DFT results

orthorhombic MgGeN2 in Pna21, (110) surface | r²SCAN (remark: may be polar) | surface energy 2.1 J/m^2
tetragonal TlLiTe in P4/nmm, (103)-oriented surface | r2SCAN+rVV10 | surface energy 0.3 J/m^2
tetragonal AlIn₄Ti₅ in P4/mmm, (111)-oriented surface | r²SCAN | surface energy 1.4 J/m^2
Pd2In3 in P-3m1, (11-20) surface | r2SCAN+rVV10 | surface energy 1.2 J/m^2
BaNd2ZnO5 in I4/mcm, (112) surface, another cut | r²SCAN (remark: may be polar) | surface energy 1.5 J/m^2
Ho6BiO12 in R-3, (0001) surface | r²SCAN | surface energy 0.9 J/m^2
AgZnGaPo3 in Cm, (112) surface | r2SCAN+rVV10 | surface energy 0.3 J/m^2
B2F4 in P21/c, (021) surface | r2SCAN+rVV10 | surface energy 0.1 J/m^2